DFT results

Formula	Case	Functional	Remark	Result
SiO2 (amorphous, OH coverage 4.1 nm⁻²)	reaction O-H* + O-Pd(acac)* → (O)2Pd* + Hacac (later ligand exchange; following O-H* + Pd(acac)2 → O-Pd(acac)* + Hacac; the grafted Pd is bonded to one O and one OH of the surface), 1.45 nm² cell	HSE06-D3(BJ)//r²SCAN+rVV10	one patch of a glass that a learned potential made	theoretical gap of the thin slab with its surface states (at the transition state) 4.11 eV
hydroxylated monoclinic HfO2(001), with 7.6 bridging OH per nm²	reaction O-TaCl4* + H2O → O-TaCl3(OH)* + HCl (co-reactant's ligand exchange; following O-H* + TaCl5 → O-TaCl4* + HCl; the grafted Ta is bonded to two O of the surface), 1.06 nm² cell	HSE06-D3(BJ)//r²SCAN+rVV10	-	theoretical gap of the thin slab with its surface states (before the step) 4.50 eV; highest occupied level of the slab (before the step, relative to vacuum) -8.46 eV; lowest unoccupied level of the slab (before the step, relative to vacuum) -3.95 eV
amorphous Si3N4 with F and NH surface densities of 4.3 and 4.3 nm⁻², respectively	etch step H(g) → H (on the site's neighbour N), with none of the surface's bonds parted (the first reaction of H• near the Si-N back bond (to *NH) of (*N)2(*NH)SiF), near the site: one N that starts bonded to H at 1.01, Si at 1.69 and Si at 1.71 Å, 1.16 nm² cell	r²SCAN+rVV10	one patch of a glass that a learned potential made; one site of one small amorphous model; the surface is metastable, as it has a lower form	theoretical gap of the thin slab with its surface states (before the step) 4.04 eV; theoretical gap of the thin slab with its surface states (at the transition state) 1.04 eV
(100) germanium with a 2×1 dimer reconstruction and every dimer atom singly Br-terminated	etch step (*Ge)2GeBr2 → the surface without it + GeBr2(g) (GeBr2 leaving; once the site has reacted with 1 Br2), 1.28 nm² cell	HSE06-D3(BJ)//r²SCAN+rVV10	includes the strain of a crowded layer; its k-points omit Γ, so the gap may be too wide; one ligand starts as a bridge to another atom; other bonds change too	theoretical gap of the thin slab with its surface states (at the transition state) 1.29 eV; theoretical gap of the thin slab with its surface states (after the step, with any gaseous product gone) 0.70 eV; highest occupied level of the slab (after the step, with any gaseous product gone, relative to vacuum) -6.38 eV; lowest unoccupied level of the slab (after the step, with any gaseous product gone, relative to vacuum) -5.68 eV
bare (10-10) surface of AlN	etch step *AlCl2 + HCl(g) → *AlCl2-Cl + H (on 1 N), where Cl is shared with Al (HCl splitting its H-Cl bond; once the site has reacted with 2 HCl), 0.93 nm² cell	r²SCAN+rVV10	the molecule first splits at other atoms; the reference surface relaxed to a lower form; the saddle covers only a later part of the step; the site starts with other ligands than the equation's	theoretical gap of the thin slab with its surface states (at the transition state) 2.73 eV
(2×1)-reconstructed Si0.5Ge0.5(100) surface with each dimer atom terminated by one fluorine atom	etch step (*Ge)(*Si)SiF2 + H(g) → (*Ge)SiHF2 + *Si• (H• breaking the Si-Si back bond; once the site has reacted with 1 F2), at a site with one Si that starts bonded to F at 1.59, F at 1.59, Si at 2.34 and Ge at 2.38 Å, whose 2.34 Å bond breaks, 1.22 nm² cell	HSE06-D3(BJ)//r²SCAN+rVV10	its k-points omit Γ, so the gap may be too wide; one random arrangement of the alloy	theoretical gap of the thin slab with its surface states (before the step) 1.90 eV; highest occupied level of the slab (before the step, relative to vacuum) -7.38 eV; lowest unoccupied level of the slab (before the step, relative to vacuum) -5.48 eV; theoretical gap of the thin slab with its surface states (with the products adsorbed) 1.12 eV
Si(110) with a single hydrogen atom chemisorbed on each first-layer silicon atom	etch step (*Si)Si(OH)3 + H2O(g) + H2O(g) → *SiH + H2O(g) + Si(OH)4(g) (H2O breaking the last Si-Si back bond, with a second H2O as the proton's relay; once the site has reacted with 2 H2O), 1.25 nm² cell	HSE06-D3(BJ)//r²SCAN+rVV10	its k-points omit Γ, so the gap may be too wide	theoretical gap of the thin slab with its surface states (before the step) 2.50 eV; highest occupied level of the slab (before the step, relative to vacuum) -5.47 eV; lowest unoccupied level of the slab (before the step, relative to vacuum) -2.96 eV
amorphous-phase Al2O3 with a clean, unfunctionalized surface	etch step (*Br)(*O)(*OH)2AlBr2 → the surface without it + AlBr3(g) (AlBr3 leaving; once the site has reacted with 3 HBr), at the Al that starts bonded to O at 1.86, O at 1.92, O at 1.96, Br at 2.42, Br at 2.60 and Br at 2.65 Å, whose 1.92 Å bond breaks, whose 1.86 Å bond breaks, whose 1.96 Å bond breaks, 1.11 nm² cell	HSE06-D3(BJ)//r²SCAN+rVV10	one patch of a glass that a learned potential made; the saddle covers only part of the step; the saddle may be that of another motion	theoretical gap of the thin slab with its surface states (at the transition state) 4.84 eV
4H-SiC(0001) slab whose top-layer Si atoms are each capped with a single H	etch step (*C)3Si• + C2F6(g) → (*C)3SiF + CF3(CF2)(g) (the dangling bond taking F from C2F6), 0.98 nm² cell	r²SCAN+rVV10	on the hexagonally stacked one of this polytype's two terraces	theoretical gap of the thin slab with its surface states (before the step) 1.74 eV; theoretical gap of the thin slab with its surface states (at the transition state) 0.90 eV; theoretical gap of the thin slab with its surface states (after the step, with any gaseous product gone) 2.82 eV
hydroxylated ZrO2(001) of the monoclinic phase, with 7.5 bridging OH groups per nm²	reaction O-H* + Ti(NMe2)4 → O-Ti(NMe2)3* + HNMe2 (first ligand exchange), 1.07 nm² cell	HSE06-D3(BJ)//r²SCAN+rVV10	-	theoretical gap of the thin slab with its surface states (before the step) 5.52 eV; highest occupied level of the slab (before the step, relative to vacuum) -7.86 eV; lowest unoccupied level of the slab (before the step, relative to vacuum) -2.33 eV; theoretical gap of the thin slab with its surface states (after the step, with any gaseous product gone) 3.81 eV; highest occupied level of the slab (after the step, with any gaseous product gone, relative to vacuum) -5.56 eV; lowest unoccupied level of the slab (after the step, with any gaseous product gone, relative to vacuum) -1.75 eV
clean GaP(001)-2×4 with mixed dimers	reaction Zn(C2H5)2(g) → ZnC2H5* + C2H5* (dissociative adsorption; ZnC2H5 goes to the P atom and C2H5 to the Ga atom) at the two atoms of one dimer (bare Ga and bare P), 2.36 nm² cell	r²SCAN+rVV10	its k-points omit Γ, so the gap may be too wide	theoretical gap of the thin slab with its surface states (before the step) 1.48 eV; theoretical gap of the thin slab with its surface states (with the products adsorbed) 1.48 eV